When an O atom (in a molecule with no bond to the surface; bonded to H and P; donating an H bond to O; one of 2 alike) of intact adsorbed BuPO3H2 on amorphous SiO2 with 4.1 Si-CH3 per nm² (coverage 0.69 per nm²) is calculated with r2SCAN+rVV10 (remark: one small patch, and a learned potential made the glass), the r(O-H) is 0.98 Å, the r(O-P) is 1.59 Å, the H···A contact length of the donated hydrogen bond (A = O) is 1.91 Å and the height above the topmost non-hydrogen atom of the adsorbate-free surface is -0.2 Å.